HfPdNiAl (F-43m, #216)
functional: DFT (PBEsol)
formation energy: -0.70 eV atom⁻¹

CrMn2Ru (Fm-3m)
functional: PBEsol+DMFT
theoretical energy band gap: 0.00 eV